compound & space group & theory & remark & energy of mixing from InVO4 and InTaO4 in the Cmcm structure [meV/atom] \\
\hline
In$_2$TaVO$_8$ & Amm2, #38 & SCAN & doubtful: it includes the strain energy of another functional's geometry & 7.897 \\